Computed values

corundum (Al2O3), osmium atom occupying an aluminum lattice site (Os_Al), charge +1, spin 1, about C1 symmetry, nucleus: Al with 6 O at 1.85 to 1.97 Å, 3.3 Å from the atom with the most spin by r2SCAN on HSE06 geometries (remark: not fully relaxed) → quadrupole coupling eQVzz/h of ²⁷Al -1.33 MHz, net spin on the atom (in its Voronoi cell) 0.006 electrons
polar orthorhombic HfO2 (Pca2_1, no. 29), aluminum-vacancy pair (Al_Hf–V_O), charge +2, spin 1/2, on the O site with 4 Hf at a mean 2.18 Å, about C1 symmetry, nucleus: Al with 6 O at 1.92 to 1.96 Å, part of the defect, 1.93 Å from the atom with the most spin by PBEsol on HSE06 geometries (remark: the electron may be partly the host's own) → quadrupole coupling eQVzz/h of ²⁷Al 2.82 MHz, net spin on the atom (in its Voronoi cell) -0.006 electrons
wurtzite AlN (P63mc), Ta on Al's site, charge 0, spin 1, about C3v symmetry, nucleus: Al with 4 N at 1.87 to 1.92 Å, 2.88 Å from the atom with the most spin, mean of 3 alike by PBEsol on HSE06 geometries → quadrupole coupling eQVzz/h of ²⁷Al -3.54 MHz, net spin on the atom (in its Voronoi cell) 0.041 electrons
quartz-type GeO2, aluminum-silicon pair (Al_Ge–Si_Ge), charge +1, spin 1, about C1 symmetry, nucleus: Al with 4 O at 1.68 to 1.84 Å, part of the defect, 1.84 Å from the atom with the most spin by HSE06 → quadrupole coupling eQVzz/h of ²⁷Al -18.0 MHz, field-gradient asymmetry η 0.36, net spin on the atom (in its Voronoi cell) -0.018 electrons, net s spin on the atom (in its PAW sphere) -0.006 electrons, net p spin on the atom (in its PAW sphere) -0.013 electrons, net d spin on the atom (in its PAW sphere) -0.003 electrons
4H-SiC (P63mc), Al on Si's site next to Ge on Si's site, 4H polytype, charge 0, spin 1/2, on the hexagonal site of Si and the hexagonal site of Si, about C1 symmetry, nucleus: Al with 4 C at 1.96 to 2.01 Å, part of the defect, 2.01 Å from the atom with the most spin by DD-PBE0 on HSE06 geometries (remark: probably depends on the cell's size) → quadrupole coupling eQVzz/h of ²⁷Al 6.22 MHz, net spin on the atom (in its Voronoi cell) 0.021 electrons
rutile SnO2 (P42/mnm), Al on Sn's site next to F on O's site, charge +1, spin 1/2, about Cs symmetry, nucleus: Al with 5 O at 1.85 to 2.04 Å, part of the defect, 2.04 Å from the atom with the most spin by PBEsol on HSE06 geometries → quadrupole coupling eQVzz/h of ²⁷Al 7.31 MHz, net spin on the atom (in its Voronoi cell) -0.006 electrons